{"formula": "AlGa7Te8", "sg": "P3m1, No. 156", "case": "in the Ga7AlSe8 lattice", "xc": "DFT-LDA", "calculated band gap [eV]": 0.00}
{"formula": "In2Sc3Y2N7", "sg": "R3m, No. 160", "xc": "GGA-PBEsol", "remark": "doubtful", "static dielectric constant": 51.0}
{"formula": "tetragonal copper nitroprusside (CuFeC5N6O)", "case": "(001) plane strained biaxially by -2.4%", "xc": "HSE", "remark": "without LO-TO splitting", "highest zone-center phonon frequency [cm-1]": 2387}
{"formula": "SOBr2", "sg": "P2_1/m, No. 11", "xc": "r2SCAN+D3(BJ)", "volume [Å³/atom]": 26.8}
{"formula": "cotunnite HfO2", "sg": "Pnma", "experiment": "HfO2 (phase not stated): smallest direct gap = 5.9 eV", "xc": "mBJ", "calculated smallest direct gap [eV]": 4.976}
{"formula": "Y7InO12", "sg": "Pm", "xc": "DFT-LDA", "mean electron effective mass [m_e]": 0.83}
{"formula": "GaRhCaSr", "sg": "R3m, No. 160", "xc": "GGA-PBEsol", "resistivity times mean free path, ρλ (mean over directions) [10⁻¹⁶ Ω m²]": 16.92, "resistivity times mean free path, ρλ (in the basal plane) [10⁻¹⁶ Ω m²]": 15.94, "resistivity times mean free path, ρλ (along c) [10⁻¹⁶ Ω m²]": 19.31, "Poisson's ratio (Hill average)": 0.362, "longitudinal speed of sound in a polycrystal [km/s]": 3.160, "transverse speed of sound in a polycrystal [km/s]": 1.470}
{"formula": "SnAu2Sb", "sg": "R-3m, No. 166", "xc": "PET-OMat-S (machine-learned potential)", "remark": "doubtful: it relaxed to a cell whose proportions differ from the given one's by over 8%; without LO-TO splitting", "highest zone-center phonon frequency [cm-1]": 120}
{"formula": "Mo2NbTiO6", "sg": "R3, No. 146", "xc": "GGA-PBEsol", "remark": "doubtful", "formation energy [eV/atom]": -2.16}
{"formula": "VSnS2Se2", "sg": "Pm", "case": "at 6 GPa", "xc": "HSE06+D3(BJ)", "calculated band gap [eV]": 0.00}
{"formula": "ZnO", "sg": "R3m, No. 160", "experiment": "ZnO (wurtzite, P63mc): electronic permittivity = 3.75, refractive index = 2.029 (300 K, one of two principal indices)", "xc": "r²SCAN", "remark": "doubtful", "mean electronic relative permittivity": 4.405, "long-wavelength refractive index (mean over directions)": 2.099}
{"formula": "Pd4Mo", "sg": "R-3m, No. 166", "case": "(0001) plane strained biaxially by +0.75%", "xc": "rSCAN", "density of states within about 0.2 eV of the Fermi level [states/eV per atom]": 1.273}